r2SCAN+rVV10 predicts that Rb2LiNpS4 in P2/m has a net moment of 0.00 μB/atom.
r2SCAN+U gives GeMoO4 in I41md a net moment of 0.33 μB/atom.
r²SCAN gives Ag2AuF6 in P21/c a net moment of 0.11 μB/atom.
r2SCAN+U predicts that AlTi2O5 in Cmcm has a net moment of 0.12 μB/atom.
r²SCAN predicts that Sc2MnGa3 in Fmmm has a net moment of 0.00 μB/atom.
r2SCAN+rVV10 gives PuSe2IBr in P-1 a net moment of 0.00 μB/atom.
r²SCAN predicts that NiCrTiS4 in Imma has a net moment of 0.28 μB/atom.
r2SCAN+U predicts that Fe3B7O13Cl in R3c has a net moment of 0.00 μB/atom.
r²SCAN gives V13Mo3 in Amm2 a net moment of 0.00 μB/atom.
r²SCAN gives Ti2Nb2Ni2C in I-4m2 a net moment of 0.00 μB/atom.
r²SCAN predicts that Sc3Ag in Immm has a net moment of 0.00 μB/atom.
r²SCAN gives NiRu3Ir12 in P4/mmm a net moment of 0.00 μB/atom.
r2SCAN+U+rVV10 gives BaHgMnCl4 in P21/m a net moment of 0.00 μB/atom.
r²SCAN predicts that Ni2Pt5Cu2 in C2/m has a net moment of 0.36 μB/atom.
r²SCAN gives Mo3Fe8Ru in P3m1 a net moment of 1.81 μB/atom.
r2SCAN+U gives LiNpF6 in C2/m a net moment of 0.25 μB/atom.
r²SCAN predicts that Pt3Ag in P4/mmm has a net moment of 0.00 μB/atom.
r²SCAN predicts that Zr2Ti3Ga4 in P21/c has a net moment of 0.00 μB/atom.
r²SCAN predicts that FeAgZn4 in P4/mmm has a net moment of 0.46 μB/atom.
r2SCAN+rVV10 predicts that C16H7CuN9 in P-1 has a net moment of 0.03 μB/atom.
r²SCAN predicts that BaRuPoO6 in P312 has a net moment of 0.00 μB/atom.
r²SCAN gives PbNpIrO6 in P-31c a net moment of 0.00 μB/atom.
r²SCAN predicts that MgRh2Cu in P4/mmm has a net moment of 0.22 μB/atom.
r2SCAN+U predicts that Zn2VWO6 in P21/c has a net moment of 0.00 μB/atom.